Calculated properties

near-interfacial V_O in an amorphous HfO2/InGaZn4O7 bilayer, both layers amorphous (d = 4.3 Å from interface 1 into a-HfO2, local coordination 3 × Hf) was studied in TASK (remark: one site in one model; shallow levels aren't counted; a lower structure may be missing), where its stable charge across the gap of amorphous InGaZn4O7 equals 2 e.
interstitial H near the interface of amorphous Al2O3 on amorphous InGaZn4O7 (2.1 Å into the amorphous InGaZn4O7 from interface 2, bonded to 1 O at charge +1, bonded to 1 O at charge -1) was studied in HSE06 (remark: one site in one model; shallow levels aren't counted), where its stable charge across the gap of amorphous InGaZn4O7 equals 1 e.